- AgHg3BiO6 (R-3c): r²SCAN hole effective mass (harmonic mean over directions) 1.555 m₀
- CaBiSbO6 (P312, No. 149): LDA (remark: doubtful) hole effective mass (harmonic mean over directions) 3.111 m₀